{"compound": "CrAu₄", "space_group": "C2/m", "method": "WC", "net magnetization [μB/atom]": 0.00}
{"compound": "Cr4Fe2PtNi3", "space_group": "P4mm", "method": "PBEsol", "remark": "doubtful", "net magnetization [μB/atom]": 0.49}
{"compound": "Co₅SnAs₂", "space_group": "Immm", "method": "HSE12s", "net magnetization [μB/atom]": 1.42}
{"compound": "Cs2RuF6", "space_group": "Fm-3m", "method": "mBEEF", "net magnetization [μB/atom]": 0.22}